[r2SCAN, harmonic] ScZr3 (P63/mmc, #194): lowest optical phonon at Γ (negative if imaginary) by r2SCAN = 86 cm⁻¹, highest phonon at Γ without the LO shift by r2SCAN = 202 cm⁻¹, lowest phonon among the waves that double the cell (negative if imaginary) by r2SCAN = 66 cm⁻¹, most imaginary phonon (negative, or 0 if there is none) by r2SCAN = 0 cm⁻¹, top of the phonon spectrum by r2SCAN = 225 cm⁻¹, mean phonon frequency by r2SCAN = 145 cm⁻¹
[r2SCAN+DMFT at 600 K with a fixed double counting, paramagnetic] 1T-VSe2, double counting: fixed, kelvin: 600: paramagnet's gap by DMFT = 0.0 eV, paramagnet's largest lasting local moment along one axis by DMFT = 0.57 μB, largest instantaneous local moment along one axis by DMFT = 1.88 μB
[r2SCAN+rVV10] WGa31Sb24As8 (Cm) (remark: the magnetic order is undecided): net moment = 0.0 μB per atom
[r²SCAN] Ca2La3Ge3 (P63/mcm, #193), (11-20)-oriented surface: surface energy = 0.9 J/m²
[r2SCAN+U] Sr16Ni15OsO48 (Cm, #8): energy of formation = -1.9 eV per atom
[r²SCAN] NiCu2Zn (P4/mmm, #123): net moment = 0.0 μB per atom
[r2SCAN+rVV10] Sm3SbO3 (C2/m): mean electron mass = 1.85 electron masses
[the study of a magnetic slab (r2SCAN)] ReMn2B (Cmcm): rise of the most magnetic element's moment at the face = 0.71 μB